Compound & Space group & Method & Result \\
\hline
β-krypton(II) fluoride & - & SevenNet-l3i5+D3(BJ) (machine-learned potential) & volume per atom 21.4 Å³/atom \\
Ru$_{2}$CuAl$_{6}$ & #71 & MS0 & D(E) averaged from about 0.2 eV below to about 0.2 eV above E$_{F}$ 0.477 states/eV per atom \\
SO2 & Aea2 & HSE06+D3 & longest S–neighbour distance in the first coordination sphere 1.423 angstrom \\
Cs$_{2}$LiMnI$_{6}$ & #164 & WC & D(E) averaged from about 0.2 eV below to about 0.2 eV above E$_{F}$ 0.234 states/eV per atom; electron spin polarization in an energy window around E$_{F}$ 99.83 %; max. atomic spin moment m$_{s}$ 4.009 Bohr magnetons \\